crystal, symmetry, case, method, result
BaMn2As2 (barium manganese arsenide), No. 139, -2% biaxial strain in the (100) plane, PBEsol, cell volume per atom 20 Å³/atom
C16H28CuN2O2, C2/c, -0.75% biaxial strain in the (100) plane, r2SCAN+D4, net magnetization 0.0 μB per atom
MnAuLi, I4mm, -, PBEsol, average DOS within approximately ±0.2 eV of the Fermi level 0.373 states/eV per atom; ⟨vF⟩ 5.687 10⁵ m/s; spin polarization near the Fermi level -22.97 %; elastic modulus C11 77.59 GPa; elastic modulus C12 90.29 GPa; elastic modulus C13 61.66 GPa
ReMo2S3Se3, No. 156, -, r2SCAN+D3(BJ), average DOS within approximately ±0.2 eV of the Fermi level 0.442 states/eV per atom